At the rev-vdW-DF2 level, a 2D form of In₃Se₄ shows a work function φ of 5.3 eV.